Crystal  Symmetry  Functional  Remark  Result
NiIr  Pm-3m  MACE-MPA-0 (machine-learned potential)  -  elastic tensor component C11 258.0 GPa; elastic tensor component C12 308.0 GPa; elastic tensor component C44 173.2 GPa
CuFe2IO6  R3  HISS  doubtful: the cell is unstable against strain in DFT  elastic tensor component C11 145.6 GPa; elastic tensor component C12 144.4 GPa; elastic tensor component C13 38.07 GPa; elastic tensor component C33 121.6 GPa; elastic tensor component C44 -22.00 GPa
TiMo4AlC2  P-6m2  MACE-MPA-0 (machine-learned potential)  doubtful: the cell is unstable against strain in DFT  elastic tensor component C11 205.4 GPa; elastic tensor component C12 275.4 GPa; elastic tensor component C13 149.6 GPa; elastic tensor component C33 377.6 GPa; elastic tensor component C44 35.42 GPa
YTa2Ru3  P4/mmm  PET-OMAD-S (machine-learned potential)  -  elastic tensor component C11 331.3 GPa; elastic tensor component C12 111.5 GPa; elastic tensor component C13 85.75 GPa; elastic tensor component C33 -34.17 GPa; elastic tensor component C44 57.69 GPa
MgBaO2  P4/nmm  MACE-MPA-0 (machine-learned potential)  doubtful: the cell is unstable against strain in DFT  elastic tensor component C11 87.98 GPa; elastic tensor component C12 152.5 GPa; elastic tensor component C13 37.92 GPa; elastic tensor component C33 150.5 GPa; elastic tensor component C44 35.23 GPa
SnCaAs2  I-42d  PET-OMat-S (machine-learned potential)  doubtful: the cell is unstable against strain in DFT  elastic tensor component C11 81.86 GPa; elastic tensor component C12 38.84 GPa; elastic tensor component C13 30.91 GPa; elastic tensor component C33 22.41 GPa; elastic tensor component C44 13.36 GPa
SnCd3Se4  I-42m  optPBE-vdW  doubtful: the cell is unstable against strain in DFT  elastic tensor component C11 47.31 GPa; elastic tensor component C12 37.14 GPa; elastic tensor component C13 36.64 GPa; elastic tensor component C33 46.75 GPa; elastic tensor component C44 -2.59 GPa
TaZnGe2  P4/mmm  PET-OMAD-S (machine-learned potential)  -  elastic tensor component C11 206.7 GPa; elastic tensor component C12 57.67 GPa; elastic tensor component C13 112.7 GPa; elastic tensor component C33 217.1 GPa; elastic tensor component C44 51.15 GPa
Al5PtIn  P4/mmm  MACE-MPA-0 (machine-learned potential)  -  elastic tensor component C11 131.7 GPa; elastic tensor component C12 50.91 GPa; elastic tensor component C13 61.84 GPa; elastic tensor component C33 127.0 GPa; elastic tensor component C44 -1.63 GPa
SbAsP6  R3  SevenNet-0 (machine-learned potential)  doubtful: it relaxed to a cell whose proportions differ from the given one's by over 8%  elastic tensor component C11 19.63 GPa; elastic tensor component C12 14.57 GPa; elastic tensor component C13 8.60 GPa; elastic tensor component C33 27.51 GPa; elastic tensor component C44 9.70 GPa; maximum phonon frequency at Γ (simulation cell) 361.7 1/cm
Hf3C2N  I4/mmm  PBEsol  doubtful: two programs disagree under PBEsol  elastic tensor component C11 520.5 GPa; elastic tensor component C33 569.7 GPa
MnYF6  Fm-3m  PBEsol  doubtful: the cell is unstable against strain in DFT  elastic tensor component C11 -287.8 GPa; elastic tensor component C12 281.6 GPa; elastic tensor component C44 15.20 GPa